## HfTi₂V₆Mn₃ [Immm]
LDA (VWN) results
average DOS within approximately ±0.4 eV of the Fermi level: 1.054 states/eV per atom

## Ba2ScRuO6 [R-3m], on the lattice of Ba2LaRuO6
SevenNet-0 (machine-learned potential) results
remark: without LO-TO splitting
highest Γ-point phonon frequency: 566 cm-1

## PdGaSn [F-43m]
HSE03 results
calculated band gap: 0.00 eV

## NiPt₂Fe [P4/mmm]
HSE06 results
calculated band gap: 0.00 eV

## LiIrSe₂ [R-3m]
PBEsol results
remark: without LO-TO splitting
highest Γ-point phonon frequency: 213 cm-1

## CaNiAgSi₂ [F222]
mBEEF results
atomic volume: 17.0 Å^3/atom

## ordered Ba₀.₅Sr₀.₂₅Ca₀.₂₅ [Imm2]
HSE06 results
atomic volume: 57.6 Å^3/atom

## Al₂Tl₂SSe₃ [P3m1]
ωB97X results
calculated direct band gap: 5.819 eV

## TiPtSi [F-43m]
HSE06 results
calculated band gap: 1.70 eV

## CsKBiF6 [P3m1]
LDA results
atomic volume: 16.5 Å^3/atom

## Ga₂AlPAs₂ [I-4m2], at 0.5 GPa
GFN1-xTB (tight binding) results
atomic volume: 22.5 Å^3/atom

## Hf₃TiIn [Imm2], +3% [100] uniaxial strain
PBEsol results
remark: without LO-TO splitting
highest Γ-point phonon frequency: 221 cm-1